First-principles data

monoclinic In₂ZrF₆ (space group C2/m), (010) surface plane, 7.7 Å film by HSE → electron affinity 3.02 eV
hexagonal Sc₄GaC₂Sb (space group P6̄m2) by HSE (remark: doubtful: it includes the strain energy of another functional's geometry) → energy of formation -0.79 eV/atom
tetragonal NiTa₂O₆ (nickel tantalate) (space group P4₂/mnm), C_{Ni}, 1 in 4 by r²SCAN → net spin moment of the cell 6 μB, largest spin moment on one atom 1.708 μB
cubic CaMgAg₄ (space group F4̄3m), Au_{Mg}, 1 in 4 by r2SCAN+D3(BJ) (remark: doubtful: it includes the strain energy of another functional's geometry) → substitution energy -0.29 eV